DFT results

| Compound | System | Functional | Remark | Mean ICOHP in the starting surface of the iridium–iridium back bonds that remain intact, surface Ir subsequently bonded to 1 added O [eV] | Back-bond strength as mean ICOHP after modification, intact Ir–Ir bonds of surface Ir bonded to 1 added O [eV] |
|---|---|---|---|---|---|
| initially bare Ir(100), after adsorbing 27.2 O per nm² | 1.18 nm² cell | r2SCAN+rVV10 | a rebuilt layer, which a real surface needn't reach; from a provisional projection | -1.40 | -1.43 |